Simulation summary

Within r²SCAN on HSE06 geometries, the Be_C–H_i complex in carbon (C) in Fd-3m (charge 0, spin 1/2, about Cs symmetry, nucleus: C with 4 C at 1.53 to 1.56 Å, 2.41 Å from the atom with the most spin) (remark: probably depends on the cell's size; in a test radical the isotropic part was over 25% off the all-electron value) is found to have a carbon-13 contact hyperfine coupling of 14.3 MHz and a ¹³C anisotropic hyperfine parameter b (A∥ = a + 2b) of 4.61 MHz.
The B_Si–V_Si complex in 3C-silicon carbide (3C polytype, charge -1, spin 1, about Cs symmetry, nucleus: C with 1 B at 1.66 Å and 2 Si at 1.88 Å, 3.58 Å from the atom with the most spin) was studied in hybrid DFT (HSE06) (remark: the ground state is unsure; may be spin-contaminated), where its carbon-13 contact hyperfine coupling equals -25.4 MHz, its ¹³C anisotropic hyperfine parameter b (A∥ = a + 2b) equals -20.8 MHz, its net spin within the atom's Voronoi cell equals -0.497 electrons, its s-orbital spin population in the atom's PAW sphere equals -0.015 electrons and its l = 1 component of the spin population in the atom's PAW sphere equals -0.232 electrons.